Calculations on Rb4ClBr3 (Pm-3m) with HSE06 yield a compression modulus of 13 GPa.

Calculations on Mo3Ir (Pm-3n) (at 7.5 GPa) with r2SCAN (remark: without LO-TO splitting) yield a top zone-centre optical mode of 289 cm-1.

Calculations on Ag3Zn4 (#139) with r2SCAN yield a density ρ of 9.017 g/cc, an average nearest-neighbor distance ⟨dNN⟩ of 2.708 Å, an a of 2.861 Å, a c of 26.33 Å and an average distance from the Zn site to its 12 nearest neighbors of 2.765 Å.

Calculations on NiPt (#166) ((11-20) in-plane biaxial strain of +1%) with GAM yield a lowest optical-branch frequency at the BZ center (negative for an imaginary mode) of 125.4 cm-1.

With r²SCAN+rVV10, we obtain for Sr3MgCo2O6 (C2) (remark: not the ground state) a formation enthalpy of -2.33 eV per atom.

With PBEsol, we obtain for Al4CuNiRh6 (#139) ((100) in-plane biaxial strain of -1.5%) a lowest optical-branch frequency at the BZ center (negative for an imaginary mode) of 64.52 cm-1.

With r2SCAN, we obtain for Ge2HfNb (#44) a formation enthalpy of -0.24 eV per atom.

With HSE06, we obtain for F5NaORb2Zr (#107) a formation enthalpy of -3.25 eV per atom.

Calculations on ScRhIr2 (P4/mmm) with N12-SX yield a DOS within ~0.2 eV of EF of 0.676 states/eV per atom and an average Fermi velocity of 5.891 10⁵ m/s.

Calculations on Cu3Hg2S3Te2 (#160) with MACE-MPA-0 (machine-learned potential) yield a G_VRH of 11.98 GPa, a polycrystalline Young's modulus (Hill) of 33.21 GPa, an elastic stiffness coefficient c11 of 58.30 GPa, an elastic stiffness coefficient c12 of 40.47 GPa, an elastic stiffness coefficient c13 of 38.35 GPa and an elastic stiffness coefficient c33 of 97.30 GPa.

Calculations on PbCd4Se5 (Imm2) with HSE06 yield a maximum distance from Cd to its first-shell neighbors of 2.713 Å.

With r²SCAN+D3(BJ), we obtain for Ge3HfO8 (#10) an atomic volume of 10.0 Å^3/atom.

Calculations on CaAgN (P42/mmc) with PBEsol yield an elastic stiffness coefficient c33 of 105.8 GPa, an elastic stiffness coefficient c44 of 27.44 GPa, an isotropic Poisson ratio (VRH) of 0.290, a speed of sound (longitudinal, polycrystalline) of 5.221 km s⁻¹, a transverse sound velocity vt of the polycrystalline aggregate of 2.837 km s⁻¹ and an elastic Debye temperature θD of 366.3 K.

With HSE06, we obtain for CuInTi (#194) a lowest optical-branch frequency at the BZ center (negative for an imaginary mode) of 73.97 cm-1.

Calculations on CoCr2O6Sn (#146) with r2SCAN yield an atomic volume of 10.4 Å^3/atom.

With r2SCAN, we obtain for Cd2Se4Sn (#121) an atomic volume of 30.0 Å^3/atom.